[PBEsol ΔSCF on r²SCAN geometries] molybdenite (MoS2) (P63/mmc), F substituting for S (FS), 2H polytype, at the measured lattice, charge +1, atom: Mo with 1 F at 2.21 Å and 5 S at 2.38 to 2.39 Å, 2.2 Å from the defect (remark: such values missed their lab check, which had only other elements; less sure, as charge may have moved towards the hole): Mo 3d binding energy shift with respect to the pristine bulk = 0.67 eV